| formula | system | functional | remark | minimum ALD-window substrate temperature (50–400 °C scanned) [°C] |
|---|---|---|---|---|
| thermal ALD of Rh on Rh(111) from Rh(MeCp)(chd), then CH3CH2I, then H2 | doses: 10 Pa for 2 s then 100 Pa for 10 s then 100 Pa for 10 s, with 5 s purges, chd: 1,3-cyclohexadiene | a mean-field microkinetic model on rev-vdW-DF2 (worse than guessing on published processes) | this model missed its lab check; the model has no sink for the precursor's carbon, so any that stays limits growth; the precursor may go on decomposing, so the real window may end far lower; the film may be impure; by-products leave only because the model's crowding weakens their binding | 375 |
| three-step thermal Ru ALD (Ru(DMBD)(CO)3 → O2 → H2) on Ru(0001) | doses: 10 Pa for 2 s then 100 Pa for 10 s then 100 Pa for 10 s, with 5 s purges, dmbd: 2,3-dimethylbutadiene | a mean-field microkinetic model on optB88-vdW//rev-vdW-DF2 (worse than guessing on published processes) | this model missed its lab check; the model has no sink for the precursor's carbon, so any that stays limits growth | 200 |